Calculated properties

Formula  Space group  Case  Functional  Remark  Electron work function [eV]
Zr$_{6}$InC (zirconium indium carbide)  R$\bar{3}$  (11$\bar{2}$0) facet, 12.8 Å thick layer  r2SCAN+SOC  -  3.5
Fe-Pt compound Fe$_{3}$Pt  I4/mmm  (1 0 0) facet, 9.1 Å thick layer  HISS  doubtful: the run may have ended in a false, metastable or unconverged electronic or spin state  4.2